{"compound": "ordered Hg0.25Zn0.75S", "space_group": "No. 6", "system": "under biaxial strain of +3% in the (010) plane, other dimensions fixed", "method": "DFT-r2SCAN", "mean nearest-neighbour (NN) spacing [angstrom]": 2.403, "shortest Zn nearest-neighbour distance [angstrom]": 2.345, "maximum distance from Zn to its first-shell neighbors [angstrom]": 2.433}
{"compound": "CrPAs", "space_group": "No. 12", "system": "sheared by +1.5% between the [010] and [001] axes", "method": "DFT-PBEsol", "mean nearest-neighbour (NN) spacing [angstrom]": 2.344, "shortest As nearest-neighbour distance [angstrom]": 2.446, "maximum distance from As to its first-shell neighbors [angstrom]": 2.796}
{"compound": "La2Co2AlAs", "space_group": "No. 99", "system": "under biaxial strain of +1.5% in the (001) plane, other dimensions fixed", "method": "DFT-PBE", "mean nearest-neighbour (NN) spacing [angstrom]": 2.647, "shortest As nearest-neighbour distance [angstrom]": 2.453, "maximum distance from As to its first-shell neighbors [angstrom]": 2.453}
{"compound": "W3Mo4", "space_group": "Fmmm", "system": "+1.6% biaxial strain in the (001) plane, other dimensions held", "method": "DFT-PBE", "mean nearest-neighbour (NN) spacing [angstrom]": 2.758, "shortest W nearest-neighbour distance [angstrom]": 2.762, "maximum distance from W to its first-shell neighbors [angstrom]": 2.793}
{"compound": "B2 TaMo", "system": "sheared by +5.4% between the [001] and [110] axes", "method": "DFT-PBEsol", "mean nearest-neighbour (NN) spacing [angstrom]": 2.699, "shortest Mo nearest-neighbour distance [angstrom]": 2.699, "maximum distance from Mo to its first-shell neighbors [angstrom]": 2.839}
{"compound": "ordered PbZr0.5Ti0.5O3", "space_group": "No. 123", "system": "in the Ba2ZrTiO6 lattice", "method": "DFT-PBE", "mean nearest-neighbour (NN) spacing [angstrom]": 2.202, "average Pb-site bond length (12 nearest neighbors) [angstrom]": 2.921}
{"compound": "wurtzite aluminum arsenide", "space_group": "No. 186", "method": "DFT-PBEsol", "remark": "doubtful", "mean nearest-neighbour (NN) spacing [angstrom]": 2.459}
{"compound": "Cd6S3Se2Te", "space_group": "P31m", "system": "+3% uniaxial strain along [1-100], other dimensions held", "method": "DFT-PBE", "mean nearest-neighbour (NN) spacing [angstrom]": 2.635, "shortest Cd nearest-neighbour distance [angstrom]": 2.589, "maximum distance from Cd to its first-shell neighbors [angstrom]": 2.865}